DFT results

| formula | space group | system | theory | remark | result |
|---|---|---|---|---|---|
| pristine W(110) | - | reaction Mo(C6H6)2 → C12H11Mo* + H* (by C-H scission), 1.13 nm² cell | r²SCAN+rVV10 | this method missed its lab check on barriers; crowded by its periodic images; the adsorbed molecule has a nearly broken bond | activation barrier (from the adsorbed state) 1.39 eV |
| bare Rh(111) surface | - | C atom (in C2H6Si; bonded to 3 H and Si; one of 2 alike) of reacted SiMe3Cl (split into C2H6Si (on Rh), CH3 (on Rh) and Cl (on Rh)), coverage 1.01 per nm² | RPBE ΔSCF on r²SCAN+rVV10 geometries | its lab check passed, but had no case like this; other products may be lower | core-level C 1s binding energy (from the Fermi level, calibrated to one measured line) 283.57 eV |
| the reaction Ir(C2H4)(Cp)* → Ir(C2H4)* + (Cp)* on Ir(111) | - | - | harmonic transition-state theory on RPBE//rev-vdW-DF2 | the barrier may be far too high, as the path may not begin at the reactant's lowest pose; DFT didn't follow the whole path | log10 of the forward rate constant in s⁻¹ (200 °C) 6.0; log10 of the forward rate constant in s⁻¹ (300 °C) 7.2; log10 of the forward rate constant in s⁻¹ (400 °C) 8.1; log10 of the backward rate constant in s⁻¹ (300 °C, per site at unit coverages) 1.7 |
| alpha-gallium oxide | - | Ti substituting for Ga (Ti(Ga)), charge +1, no free-carrier scattering, 1e20 defects/cm³, averaged over directions | r²SCAN + T-matrix and Boltzmann transport | this method missed its lab check on dopants that give free carriers | lattice thermal conductivity at 300 K (with only the defect's mass change) 16.2 W/(m K) |
| a-SiO₂ with a surface OH coverage of 4.1 per nm² | - | reaction O-H* + MoOCl4 → O-MoOCl3* + HCl at a full inhibitor layer of trimethoxy(propyl)silane (bound by Si(nPr)(OMe)3 + H* → SiC5H13O2* + CH4O; 2.8 per nm²), less one molecule per cell,, 1.45 nm² cell | r²SCAN+rVV10 | one patch of a glass that a learned potential made; the slab has a lower form | Bader charge of the reacting Mo atom at the transition state 2.52 e; Bader charge of the reacting Cl atom at the transition state -0.62 e |
| wurtzite AlN | P63mc | interstitial O | r²SCAN with HSE06 band edges | a lower state may be missing; the host's gap may be too narrow | transition level above valence band (+1/0) 1.19 eV; transition level below conduction band (+1/0) 4.41 eV; transition level above valence band (0/-2) 3.35 eV; transition level below conduction band (0/-2) 2.25 eV |
| Ru(0001) with 1.0 Br per nm² on its terrace | - | etch step *RuBr + *Br → RuBr2(g) (the Ru is an adatom, and takes Br from the terrace), 1.01 nm² cell | rev-vdW-DF2//r²SCAN+rVV10 | not checked against measurements; a higher saddle may lie on the way | reverse barrier (from the adsorbed products) 0.22 eV |
| adsorbed Br atoms on γ-TiAl(110) with Al termination | - | 1.37 nm² cell | rev-vdW-DF2 | not checked against measurements; the surface itself rearranges; at best metastable in rev-vdW-DF2; may be far too high, as forms that rebuild the surface were set aside | mean formation energy per adsorbate (9.5 per nm², against Br2(g)) -1.81 eV |
| monoclinic P21/c Hf₀.₅Zr₀.₅O₂ doped with 6.25% Si on the cation sites | - | clamped to the polar phase's (111) plane at +1% biaxial strain, in its own lowest orientation, one quasi-random Hf15Zr15Si2O64 cell | r²SCAN+rVV10 | the monoclinic phase is strongly distorted | effective coordination number of O 2.9; mean bond length of O 2.074 Å |
| InGaZnO4 (R3m) with Si on 4% of the In sites (4.9×10²⁰ cm⁻³) | - | crystal with Ga and Zn in separate layers, periodic array of neutral dopants, at the undoped r2SCAN lattice, no spin-orbit coupling | LAK on r²SCAN geometries | not checked against measurements | shift of the valence band edge on doping (aligned at the host's cores) 0.002 eV; spectral weight kept by the valence band edge 99 %; share of the valence band edge on Si 0.0 %; shift of the conduction band edge on doping (aligned at the host's cores) -0.046 eV; spectral weight kept by the conduction band edge 99 %; share of the conduction band edge on Si 0.6 % |
| (0001)-oriented β-Si₃N₄ with surface concentrations of 6.0 × 10¹⁴ NH₂/cm² and 6.0 × 10¹⁴ NH/cm² | - | surface N atom (bonded to 2 H and Si, and to Al of the adsorbate; donating an H bond to N; level with the adsorbate-free surface's top heavy atom) beside intact adsorbed AlMe2Cl, coverage 0.67 per nm² | HSE06 ΔSCF on r²SCAN+rVV10 geometries | its lab check passed, but had no case like this | core-level N 1s binding energy (from the vacuum level of the adsorbate-free surface, calibrated to one measured line) 402.89 eV; core-level N 1s binding-energy shift (relative to the substrate's own line) 2.46 eV |
| the gas-phase ion-pair formation e⁻ + ZrCl(OH) → Zr(OH)⁺ + Cl⁻ + e⁻ | - | - | ωB97M-V//ωB97X-D3(BJ) | not checked against measurements; a ground state's spin is unsure | thermochemical threshold energy at 0 K 7.75 eV |
| atomic fluorine occupying a subsurface interstice of aluminum/nickel-terminated NiAl(110) | - | 1.4 F atoms/nm², most stable site 2.15 to 4.3 Å deep | r²SCAN+rVV10 on rescaled rev-vdW-DF2 geometries | the same calculation in rev-vdW-DF2 missed its lab check on pure metals | absorption energy (F taken from gaseous HF minus ½ H2, negative if exothermic) 2.60 eV |
| substrate-free Hf₀.₅Zr₀.₅O₂ film 6 cation layers thick, cut parallel to the (010) plane of the monoclinic P21/c crystal | - | Hf and Zr in alternate planes, with 1 × (O replaced by NH) on each face per 27 Å² cell | r²SCAN+rVV10 | not checked against measurements | mean bond length of NH bound to 2 cations (at the surface) 2.07 Å; mean Bader charge of NH bound to 2 cations (at the surface) -1.15 e; mean bond length of O bound to 2 cations (at the surface) 1.98 Å; mean Bader charge of O bound to 2 cations (at the surface) -1.25 e; mean bond length of O bound to 4 cations (at the surface) 2.22 Å; mean Bader charge of O bound to 4 cations (at the surface) -1.38 e |
| Cu₂O(100) with 5.6×10¹⁴ cm⁻² bridging OH (copper native oxide model) | - | reaction O-H* + Ru(tmm)(CO)3 → O-Ru(CO)3(tmm·H)* (Ru(tmm)(CO)3 = tricarbonyl(trimethylenemethane)ruthenium) at a full inhibitor layer of acetylacetone (enol) (bound by Hacac + OH* → C5H7O2* + H2O; 2.8 per nm²), less one molecule per cell,, 1.43 nm² cell, gas at 10 Pa | transition-state theory on rev-vdW-DF2//r²SCAN+rVV10 | not checked against measurements; with estimated vibrations | Arrhenius activation energy of the reaction from the adsorbed state (250 °C) 1.36 eV; log10 of the rate constant of the reaction from the adsorbed state in s⁻¹ (250 °C) -0.2; log10 of the reverse rate constant in s⁻¹ (250 °C) 6.7; log10 of the forward rate per site in s⁻¹, ignoring the reverse reaction (250 °C) -9.7 |
| cubic TiN (titanium nitride) | Fm-3m | - | r²SCAN | not checked against measurements | bulk ballistic conductance per area at 300 K (along [1-10]) 1.26 ×10¹⁵ S/m² |
| gaseous Ir(O2CH)⁺ | - | doublet, cation of: (formato)iridium | ωB97X-D3(BJ) | - | Ir-O distance (center to ligand) 1.989 Å; O-Ir-O angle 65 degrees |
| 3C-silicon carbide | F-43m | Ir substituting for C (Ir(C)), charge +1, no free-carrier scattering, 1e20 defects/cm³ | r²SCAN + T-matrix and Boltzmann transport | this method missed its lab check on dopants that give free carriers; the defect's scattering is probably a little low | mean phonon-defect scattering rate from the force-constant change alone (2 THz) 0.10 ns⁻¹; mean phonon-defect scattering rate from the force-constant change alone (3 THz) 0.56 ns⁻¹; mean phonon-defect scattering rate from the force-constant change alone (4 THz) 2.2 ns⁻¹; mean phonon-defect scattering rate from the force-constant change alone (6 THz) 100 ns⁻¹; mean phonon-defect scattering rate from the force-constant change alone (8 THz) 120 ns⁻¹; mean phonon-defect scattering rate from the force-constant change alone (12 THz) 92 ns⁻¹ |
| P substituting for Si at the coincidence interface of Si-terminated CoSi2(111) with Ru(0001) | - | substituting on the most compressed Si site, one solute atom per 0.86 nm², matched at 7:13 surface cells, rotated by 5.2°, Ru strained by 2% and 2% | r²SCAN | not checked against measurements; an idealized interface, with no sites tried inside the Ru | segregation energy from a substitutional site in bulk CoSi2 (negative if bound) -0.12 eV |
| Mn (single atom) / free-standing 1L h-BN with one V_B | - | where it lands, in a periodic sheet of 71 atoms | HSE06+rVV10 on r²SCAN+rVV10 geometries | - | highest filled level relative to the vacuum (on the atom's side) -5.24 eV; lowest empty level relative to the vacuum (on the atom's side) -3.27 eV |
| amorphous indium gallium zinc oxide with an atomic ratio of In:Ga:Zn = 1:1:2 | - | 36 Zn atoms, defect-free, quenched sample 1 | r²SCAN | not checked against measurements; a learned potential made the glass | standard deviation over atoms of the initial-state Zn 1s shift 0.25 eV; lowest initial-state Zn 1s binding-energy shift (relative to their mean) -0.45 eV; highest initial-state Zn 1s binding-energy shift (relative to their mean) 0.80 eV |
| gas-phase ion-pair formation e⁻ + InMe(OH)2 → InMe(OH)⁺ + OH⁻ + e⁻ | - | - | PBE0-D3(BJ)//ωB97X-D3(BJ) | not checked against measurements | thermochemical threshold energy at 0 K 8.66 eV |
| dissociative ionization of gaseous GeI₄ into GeI₃ + I⁺ + 2 e⁻ by electron impact | - | - | PBE0-D3(BJ)//ωB97X-D3(BJ) | not checked against measurements | thermochemical threshold energy at 0 K 12.64 eV |
| SiClI₂(ads) → SiI₂(ads) + Cl(ads) on C54-TiSi₂(131) (Si/Ti termination, a < b < c) | - | - | harmonic transition-state theory on rev-vdW-DF2 | this method missed its lab check on barriers; no saddle, and the path may rise further | log10 of the forward rate constant in s⁻¹ (200 °C) 11.3; log10 of the forward rate constant in s⁻¹ (300 °C) 11.4; log10 of the forward rate constant in s⁻¹ (400 °C) 11.5; log10 of the backward rate constant in s⁻¹ (300 °C, per site at unit coverages) 8.2 |
| gas-phase reaction [BMe2Et]2 → 2 BMe2Et | - | - | CCSD(T)//PBE0-D3(BJ) | not checked against measurements; the dimer is a loose pair | dissociation enthalpy at 298 K 11.4 kJ/mol |
| rutile tin dioxide | - | F–vacancy defect pair (F(O)–V(O)), charge +1, atom: O with 3 Sn at 2.04 to 2.09 Å, 2.8 Å from the defect | r²SCAN ΔSCF | such values missed their lab check | core-level O 1s binding-energy shift (relative to the perfect crystal) 0.44 eV; initial-state part of the O 1s shift (relative to the perfect crystal) 0.62 eV; final-state (screening) part of the O 1s shift (relative to the perfect crystal) -0.18 eV |
| gas-phase reaction Hf(CH3)2Cp2 + Si(OH)(OSiH3)3 → Hf(OSi(OSiH3)3)(CH3)Cp2 + CH4 | - | second reactant: a molecular model of a lone silanol; surface modeled: silica | transition-state theory with Eckart tunneling on PBE0-D3(BJ)//ωB97X-D3(BJ) | not checked against measurements; overstated, as the saddle lies below the reactants | log10 of the rate constant in cm³ molecule⁻¹ s⁻¹ (100 °C, high-pressure limit) -18.4; log10 of the rate constant in cm³ molecule⁻¹ s⁻¹ (200 °C, high-pressure limit) -18.4; log10 of the rate constant in cm³ molecule⁻¹ s⁻¹ (300 °C, high-pressure limit) -18.4; log10 of the rate constant in cm³ molecule⁻¹ s⁻¹ (400 °C, high-pressure limit) -18.4 |
| the aqueous cleavage of the Si-N bond of Si(NH2)3-NH2 (a cluster model of silicon nitride) by HF with H3PO4 | - | 3 further explicit waters, etchant at 1 mol/L, its parts already together, associative path | LC-ωPBE-D3(BJ)/SMD//B3LYP-D4 | this method missed its lab check; ωB97M-V's Si-N barriers are far below those from measured etch rates | Gibbs energy barrier at 25 °C (largest rise from the reactants or any minimum reached first, even off the path) 115.2 kJ/mol; log10 of the Eyring rate per bond in s⁻¹ (25 °C, 1 mol/L of preassociated etchant) -7.4 |
| gas-phase electron-impact dissociative ionization GeH₃(NH₂) + e⁻ → NH₂⁺ + GeH₃ + 2e⁻ | - | - | PBE0-D3(BJ)//ωB97X-D3(BJ) | not checked against measurements | thermochemical threshold energy at 0 K 14.53 eV |
| monoclinic Ca₂Os₃B₅ | C2 | r2SCAN structure, axes b < c < a | PBEsol + Boltzmann transport with a constant mean free path | not checked against measurements | transverse orbital magnetoresistance Δρ/ρ (averaged over three axes, with field times mean free path at 100 T nm) 0.65 %; transverse orbital magnetoresistance Δρ/ρ (averaged over three axes, with field times mean free path at 1000 T nm) 23 %; longitudinal orbital magnetoresistance Δρ/ρ (averaged over three axes, with field times mean free path at 100 T nm) 0.61 %; longitudinal orbital magnetoresistance Δρ/ρ (averaged over three axes, with field times mean free path at 1000 T nm) 26 % |
| tetragonal ordered Ge₀.₂₅Si₀.₇₅ | P-4m2 | Rh substituting for Si (Rh(Si)), an ordered alloy, on the 1c site with 4 Si neighbours at a mean 2.36 Å | HSE | - | distance from the Rh atom to its nearest neighbour, Si (charge -1) 2.28 Å; displacement of the Rh atom from the lattice site (charge -1) 0.30 Å |
| tetragonal NbAs (niobium arsenide) | I4₁md | free-standing (001) nanofilm (thickness 1.77 nm), 12 atomic layers, unlike faces with the top one Nb-terminated, with 8.3 F atoms/nm² adsorbed in an ordered layer on the top face, 300 K, current along the less conductive in-plane <100> axis | PBEsol on rescaled r²SCAN geometries | not checked against measurements | ballistic conductance per width 4.56 G₀/nm; ballistic conductance per cross-sectional area 0.202 ×10¹⁵ S/m²; ratio to the bulk's ballistic conductance per area 3.71; ratio to the bulk's conductivity (at the same constant relaxation time) 2.35; ratio to the clean film's ballistic conductance (along the same crystal direction) 0.613 |